With rev-vdW-DF2, we obtain for atomic Cl adsorbed on Al/Ni-terminated NiAl(110) precovered with 7.5 Cl per nm² (0.94 nm² cell) a shortest Cl–Ni bond length between adsorbate and surface of 2.37 Å and a shortest Cl–Al bond length between adsorbate and surface of 2.49 Å.